r²SCAN+rVV10 gives CrTeSe4 (space group C2/m) (at 600 K) a lattice contribution to the thermal conductivity parallel to a of 1.7 W m⁻¹ K⁻¹, a LTC along the b-axis of 6.4 W m⁻¹ K⁻¹ and a phonon thermal conductivity parallel to c of 5.4 W m⁻¹ K⁻¹.

r²SCAN+U and HSE06 predicts that F1 Fe1 O3 Se1 (space group P21/c, no. 14) has a frequency of the strongest IR mode of 580 cm-1, an absolute infrared intensity of the most intense band of 1104 km/mol, an infrared intensity sum of 4735 km/mol and a frequency of the highest polar LO mode of 862 cm-1.

r²SCAN predicts that liberite (Li2BeSiO4) (calculated at 300 K) has a median mean free path Λ of thermal energy carriers of 81 nm, a κ-weighted median phonon speed of 5.0 km s⁻¹ and a median lifetime of heat-carrying phonons of 15 ps.

r²SCAN gives Li1 Mg1 O4 V1 (space group Cmcm, no. 63) a frequency of the highest polar LO mode of 985 cm-1.

r²SCAN gives La2CuSb4 (space group P-4m2) an electron-phonon interaction constant λel-ph of 0.39, a partial λ of the lowest three phonon branches relative to λ_tot of 24 %, a Tc of 0.14 K, an anisotropic superconducting transition temperature of 0.84 K, a critical temperature Tc estimated with McMillan's equation of 0.17 K and an Allen–Dynes Tc of 0.17 K.

r²SCAN gives Cu3VTeS3 (space group R3m) (at 600 K) an ω at 50% κph accumulation (100 nm grains) of 48 cm-1 and an ω at 90% κph accumulation (100 nm grains) of 72 cm-1.

r²SCAN+U gives Ca1 Fe1 Ga1 O4 (space group Cmcm, no. 63) (calculated at 300 K) an ω at 50% κph accumulation (100 nm grains) of 109 cm-1 and an ω at 90% κph accumulation (100 nm grains) of 248 cm-1.

r²SCAN+SOC predicts that electrons in YScO2S (space group P4mm) has an absolute Seebeck coefficient S(T = 900 K) at doping level N = 1e+18 cm⁻³ of -720 μV/K, an absolute Seebeck coefficient S(T = 900 K) at doping level N = 1e+19 cm⁻³ of -523 μV/K, an absolute Seebeck coefficient S(T = 900 K) at doping level N = 1e+20 cm⁻³ of -329 μV/K and an absolute Seebeck coefficient S(T = 900 K) at doping level N = 1e+21 cm⁻³ of -164 μV/K.

r²SCAN+SOC predicts that hole transport in Al1 H6 K2 Li1 (space group R-3m, no. 166) has a maximum PF/τ at room temperature of 14 ×10¹⁰ W/(m K² s), a maximum PF/τ at 600 K of 37 ×10¹⁰ W/(m K² s) and a maximum PF/τ at 900 K of 54 ×10¹⁰ W/(m K² s).

r²SCAN gives Bi2 Cu1 O6 Pt1 (space group P21/c, no. 14) an arithmetic mean of the phonon frequencies of 304 cm-1, a Debye temperature from the mean lattice vibrational frequency of 584 K, a largest gap in the phonon spectrum of 19 cm-1, a ZPVE of 56.6 meV per atom and a specific heat capacity at constant volume cV (T = 298 K) of 0.262 J/g·K.

r²SCAN+U and HSE06 predicts that Sr4Fe3MoO12 (space group P4/mmm) (remark: has imaginary modes) has an electronic part of the relative permittivity (εel) of 6.77, a RI of 2.60, a birefringence of 0.373, a sub-gap reflectivity R of 0.198, a clamped-ion polarisability of 37.9 Å³ per formula unit and a frequency of the highest polar LO mode of 761 cm-1.

r²SCAN gives Ir2 S4 Zn1 (space group Fd-3m, no. 227) a temperature derivative of the energy gap at room temperature of -0.35 meV/K, a zero-point motion correction to the bandgap of -61 meV, a band gap renormalization at room temperature of -130 meV, an Eg(300 K) − Eg(0 K) of -69 meV and an isotropic average of the electronic dielectric tensor of 10.50.

r²SCAN+SOC predicts that Al5 W1 (space group P6322, no. 182) (remark: The undoped crystal's own electrons and holes change the coefficient by 10 μV/K or more up to 10²¹ per cm³ at 300 K, up to 10²¹ at 600 K and up to 10²¹ at 900 K, and the second set's often at heavier doping and lower temperature too. Those values, of which some even have their sign reversed, hang on the overlap, and on giving electrons and holes the same relaxation time. HSE06 gives these bands no gap) has an intrinsic Seebeck coefficient at room temperature of -1 μV/K, an intrinsic Seebeck coefficient at 600 K of -3 μV/K and an intrinsic Seebeck coefficient at 900 K of -5 μV/K.

r²SCAN predicts that Al2 B2 O7 Sr1 (space group R-3c, no. 167) has a percentage change in lattice constant a for a volume change of 1% of 0.28 and an axial strain εc (%) at a volume strain of 1% of 0.45.

r²SCAN+U predicts that Ca1 O9 P2 V2 (space group Pnma, no. 62) (remark: without LO-TO splitting) has a maximum zone-center phonon frequency (no LO-TO splitting) of 1227 cm-1.

r²SCAN predicts that Pt4 Sb4 Ti3 (space group I-42m, no. 121) (remark: signs depend on the cell's orientation) has a piezoelectric stress coefficient e14 of -0.30 C m⁻² and a piezoelectric stress coefficient e36 of -0.29 C m⁻².